Cs₂NiRhS₄ (No. 13), under uniaxial strain of -2% in the [010] direction | r2SCAN+rVV10 | net moment 0.12 μB per atom